compound; case; theory; remark; Zn 2p3/2 CLS relative to Zn with 2 C neighbors in gaseous Zn(C2H5)2 [eV]
hydroxylated (-111) surface of monoclinic HfO2 with 2.3 terminal and 2.3 bridging OH groups per nm²; Zn atom (bonded to 2 O of the surface) of the adsorbed product of the step O-H* + O-ZnEt* → (O)2Zn* + C2H6 (earlier: ZnEt2 binds at O-H and loses Et as C2H6), surface coverage 0.76 nm⁻²; PBEsol ΔSCF on r²SCAN+rVV10 geometries; "not checked against measurements; the product may have lower forms"; -0.52